DFT results

| compound | symmetry | case | method | remark | specific surface energy [J m⁻²] |
|---|---|---|---|---|---|
| (213)-oriented silver tetrachloroaluminate surface | I-4, tetragonal | - | DFT-r2SCAN | perhaps lowered by a distortion | 0.12 |
| (001)-oriented In<sub>3</sub>Sc<sub>7</sub>N<sub>2</sub> surface | I4/mmm, tetragonal | - | DFT-r2SCAN | - | 0.68 |
| (111)-oriented UMg<sub>2</sub>SrN<sub>4</sub> surface | Fmm2, orthorhombic | - | DFT-r2SCAN | - | 0.94 |
| (113)-oriented Y<sub>2</sub>Ge<sub>5</sub> surface | Pmmn, orthorhombic | - | DFT-r2SCAN | - | 0.93 |
| (100)-oriented Co<sub>2</sub>Sc<sub>6</sub>H surface | P2<sub>1</sub>/c, monoclinic | no spin | DFT-r2SCAN | - | 1.41 |
| (103)-oriented spinel cobalt manganite surface | - | - | DFT-r2SCAN | - | 1.19 |
| (102)-oriented Zn<sub>2</sub>TeS surface | I-42d, tetragonal | - | DFT-r2SCAN | - | 0.38 |
| Ni4BeZn3 | P4/mmm | (104) surface, no spin | DFT-r2SCAN | - | 1.85 |
| (211)-oriented Ta<sub>4</sub>Sr<sub>3</sub>O<sub>12</sub> surface | Im-3, cubic | - | DFT-r2SCAN | - | 1.49 |
| SnNbO4 | Cm | (001) surface | DFT-r2SCAN | - | 0.71 |
| (331)-oriented GaTcRu<sub>2</sub> surface | Fm-3m, cubic | - | DFT-r2SCAN | - | 2.48 |
| (100)-oriented GaMnBiO<sub>5</sub> surface | Pbam, orthorhombic | - | r2SCAN+U | - | 0.91 |